Calculated properties

HSE06+D3(BJ) run on InBi4Te7 (P-3m1), neutral Bi vacancy (site 1 of 2), 36-atom cell, from the pure elements (remark: doubtful: it includes the strain energy of another functional's geometry) finished: defect formation enthalpy ΔHf = 1.1 eV
hybrid DFT (HSE06) run on tetragonal YPt2Cu2 (I4/mmm, tetragonal), (100) face, 5.6 Å slab finished: theoretical band-gap energy = 0.0 eV
r2SCAN+rVV10 run on triclinic CrZnSF5 (P1, triclinic), neutral antisite chromium on the zinc sublattice (3-fold site), 32 atoms per supercell finished: total spin magnetic moment of the cell = 14 μ_B, maximum local spin moment = 2.629 μ_B
PET-OMAD-S (machine-learned potential) run on monoclinic Pb5S2SeTe2 (C2/m, monoclinic) finished: E_f = -0.5 eV atom⁻¹